{"formula": "ZnBaOPo", "sg": "P6_3mc, no. 186", "xc": "GGA-PBEsol", "hole effective mass (harmonic mean over directions) [m0]": 0.198, "modulus of rigidity (Hill average) [GPa]": 20.96, "Young's modulus E in the Hill approximation [GPa]": 54.17, "C11 [GPa]": 83.38, "C12 [GPa]": 42.77}
{"formula": "GeB", "sg": "Iba2, no. 45", "xc": "LDA", "near-Fermi-level density of states (DOS, window half-width ≈ 0.2 eV) [states/eV per atom]": 0.128}
{"formula": "vacancy-ordered double perovskite cesium hexaiodotellurate(IV)", "xc": "GGA-PBEsol", "mean atomic volume [Å³ per atom]": 43.4}
{"formula": "ordered Ga0.75Al0.25Sb", "sg": "P-43m, no. 215", "case": "at 8 GPa", "xc": "PET-OMAD-S (machine-learned potential)", "mean atomic volume [Å³ per atom]": 25.4}
{"formula": "AuCu2SbSe4", "sg": "I-42m, no. 121", "xc": "GGA-PBEsol", "near-Fermi-level density of states (DOS, window half-width ≈ 0.4 eV) [states/eV per atom]": 0.395, "modulus of rigidity (Hill average) [GPa]": 17.07, "Young's modulus E in the Hill approximation [GPa]": 47.26, "C11 [GPa]": 82.30, "C12 [GPa]": 62.28, "C13 [GPa]": 60.35}
{"formula": "Ga2AlSbO7", "sg": "Cm, no. 8", "xc": "SevenNet-0 (machine-learned potential)", "mean atomic volume [Å³ per atom]": 12.4}
{"formula": "B-V2O5", "sg": "C2/c", "case": "+3% shear strain between [001] and [010]", "xc": "PET-MAD-S 1.6+D3(BJ) (machine-learned potential)", "strain energy [meV per atom]": 1.458, "tangential stress [GPa]": 1.476}
{"formula": "NbTaZr2Ge2", "sg": "Immm, no. 71", "xc": "HISS", "frequency of the lowest Γ-point optical mode (negative values denote imaginary frequencies) [cm⁻¹]": 126.7}
{"formula": "Bi3Mg2As", "sg": "C2, no. 5", "xc": "TPSS", "remark": "doubtful: it relaxed to a cell whose proportions differ from the given one's by over 8%", "mean atomic volume [Å³ per atom]": 30.1}
{"formula": "ordered AlP0.4As0.6", "sg": "I-4m2, no. 119", "xc": "PBEsol+D3(BJ)", "calculated min. direct gap [eV]": 1.433}
{"formula": "Al4PtLaGe2", "sg": "R-3m, no. 166", "case": "on the lattice of LaNiAl4Ge2", "xc": "HSE12", "near-Fermi-level density of states (DOS, window half-width ≈ 0.2 eV) [states/eV per atom]": 0.161}
{"formula": "Bi5InS2Se2Te5", "sg": "Cm, no. 8", "xc": "rVV10", "mean atomic volume [Å³ per atom]": 32.8}
{"formula": "TiHf2S3", "sg": "P-62c, no. 190", "xc": "HSE", "E_f [eV atom⁻¹]": -1.65}
{"formula": "Li5Mn", "sg": "Cmmm, no. 65", "case": "on the lattice of MnPt5", "xc": "MACE-MPA-0 (machine-learned potential)", "remark": "without LO-TO splitting", "highest phonon wavenumber at q = 0 (without LO–TO splitting) [cm⁻¹]": 412}
{"formula": "chalcopyrite copper indium ditelluride", "case": "-3% uniaxial strain along [100]", "xc": "WC", "frequency of the lowest Γ-point optical mode (negative values denote imaginary frequencies) [cm⁻¹]": 41.13}
{"formula": "Hg2Cd3SeTe4", "sg": "I-4m2, no. 119", "xc": "PET-OMat-S+D3(BJ) (machine-learned potential)", "remark": "without LO-TO splitting", "highest phonon wavenumber at q = 0 (without LO–TO splitting) [cm⁻¹]": 157}
{"formula": "ordered Cs2Se0.5S2.5", "sg": "Cm, no. 8", "xc": "PET-MAD-S 1.6 (machine-learned potential)", "modulus of rigidity (Hill average) [GPa]": 8.00, "Young's modulus E in the Hill approximation [GPa]": 20.19, "ν_VRH": 0.262, "v_L (polycrystal) [km s⁻¹]": 2.615, "transverse acoustic velocity v_T in polycrystalline form [km s⁻¹]": 1.485, "Debye temperature Θ_D from the average sound velocity [K]": 149.9}
{"formula": "Ag3Cs3As2", "sg": "R-3m, no. 166", "case": "on the lattice of Cs3Ag3P2", "xc": "r²SCAN", "static dielectric constant κ": 10.6}
{"formula": "AlPd", "sg": "R-3m, no. 166", "xc": "r²SCAN", "bulk elastic modulus [GPa]": 172}
{"formula": "AuCaGe", "sg": "P6_3/mmc, no. 194", "xc": "rev-vdW-DF2", "remark": "doubtful: it includes the strain energy of another functional's geometry", "E_f [eV atom⁻¹]": -0.68}
{"formula": "PtAg", "sg": "P4/nmm, no. 129", "xc": "WC", "mean atomic volume [Å³ per atom]": 15.8}
{"formula": "lead disulfide", "sg": "I4/mcm, no. 140", "case": "on the lattice of PbSe2", "xc": "MACE-MPA-0 (machine-learned potential)", "frequency of the lowest Γ-point optical mode (negative values denote imaginary frequencies) [cm⁻¹]": -57.33}
{"formula": "NiAs-type scandium monotelluride", "xc": "GGA-PBEsol", "near-Fermi-level density of states (DOS, window half-width ≈ 0.2 eV) [states/eV per atom]": 0.798}
{"formula": "BaLiOH", "sg": "P4/nmm, no. 129", "xc": "mBEEF", "conduction-band effective mass [m0]": 0.52}
{"formula": "Pt3Pd", "sg": "I4/mmm", "case": "+1.5% biaxial strain in the (001) plane", "xc": "GGA-PBEsol", "frequency of the lowest Γ-point optical mode (negative values denote imaginary frequencies) [cm⁻¹]": 117.1}
{"formula": "ZnCo2Y3", "sg": "P4/mmm, no. 123", "xc": "MACE-MPA-0 (machine-learned potential)", "C44 [GPa]": 35.34, "ν_VRH": 0.290, "v_L (polycrystal) [km s⁻¹]": 4.569, "transverse acoustic velocity v_T in polycrystalline form [km s⁻¹]": 2.484, "Debye temperature Θ_D from the average sound velocity [K]": 302.9}
{"formula": "CuGdOSe", "sg": "P4/nmm, no. 129", "case": "+0.75% uniaxial strain along [100]", "xc": "MACE-MPA-0 (machine-learned potential)", "remark": "without LO-TO splitting", "highest phonon wavenumber at q = 0 (without LO–TO splitting) [cm⁻¹]": 470}
{"formula": "GaZn2SrSi", "sg": "I4mm, no. 107", "xc": "HSE", "remark": "without LO-TO splitting", "highest phonon wavenumber at q = 0 (without LO–TO splitting) [cm⁻¹]": 313}
{"formula": "CdScNaCl6", "sg": "P3, no. 143", "xc": "BLYP", "conduction-band effective mass [m0]": 2.36}
{"formula": "CaHe2TiF6", "sg": "Fm-3m", "xc": "GGA-PBEsol", "remark": "doubtful", "conduction-band effective mass [m0]": 4.24}
{"formula": "WNb3", "sg": "Pm-3n, no. 223", "case": "+2.25% shear strain between [001] and [110]", "xc": "optB86b-vdW", "near-Fermi-level density of states (DOS, window half-width ≈ 0.2 eV) [states/eV per atom]": 1.220, "strain energy [meV per atom]": -0.139, "tangential stress [GPa]": 0.004}
{"formula": "SnCu2Ag", "sg": "Ama2, no. 40", "xc": "PET-MAD-S 1.6 (machine-learned potential)", "remark": "without LO-TO splitting", "highest phonon wavenumber at q = 0 (without LO–TO splitting) [cm⁻¹]": 193}